Simulation summary

Q: What does WC give for Y₂ZrP₃ (I4/mmm) (remark: doubtful: it includes the strain energy of another functional's geometry)?
A: The E_f is -1.58 eV per atom.

Q: What does BEEF-vdW give for IrSbP (P2₁/c)?
A: The E_f is -0.51 eV per atom.

Task: estimate the PET-OMAD-S (machine-learned potential) result for TiAuZnSi (Pmmm).
Answer: E_f -0.41 eV per atom

Q: What does PET-MAD-S 1.6 (machine-learned potential) give for AgZn₂AlSe₂S₂ (Fmm2)?
A: The E_f is -0.87 eV per atom.

Q: What does TM give for Sr₃SnSe₄ (Cmmm)?
A: The E_f is -1.70 eV per atom.

Task: estimate the HSE06 hybrid DFT result for In₂GaAlSb₄ (R3m).
Answer: E_f -0.23 eV per atom

Task: estimate the WC result for Mo₂Ru (Fd-3m) (remark: doubtful: it includes the strain energy of another functional's geometry).
Answer: E_f 0.36 eV per atom

Task: estimate the PBEsol+SOC result for ScPd₅Si (P4/mmm) (remark: doubtful: it includes the strain energy of another functional's geometry).
Answer: E_f -0.84 eV per atom

Q: What does r2SCAN meta-GGA give for Pd₃Pt₅B₄ (Cm)?
A: The E_f is -0.31 eV per atom.

Q: What does SOGGA11 give for MgCdHg₂Se₄ (I-42m)?
A: The E_f is -0.58 eV per atom.

Q: What does vdW-DF-C09 give for ScAgSe₂ (P-42₁m) (remark: doubtful: it includes the strain energy of another functional's geometry)?
A: The E_f is -1.12 eV per atom.

Q: What does GGA-PBEsol give for LaGeTaO₆ (P-31c)?
A: The E_f is -2.74 eV per atom.

Q: What does GGA-PBEsol give for SrGa₂O₄ (P2₁)?
A: The E_f is -2.28 eV per atom.

Task: estimate the PET-MAD-S 1.6 (machine-learned potential) result for Na₂TiF₆ (P-31m).
Answer: E_f -3.48 eV per atom

Task: estimate the HSE06 hybrid DFT result for In3SnGe2Sb3 (R3).
Answer: E_f 0.07 eV per atom

Task: estimate the PBEsol+SOC result for KNaAl2Po3Te (C2) (remark: doubtful: it includes the strain energy of another functional's geometry).
Answer: E_f -0.45 eV per atom